DFT results

compound	symmetry	method	remark	surface energy [J/m2]
triclinic Zr8Ta3SbO26 (2-11)	P1	DFT (r2SCAN)	may be polar	1.34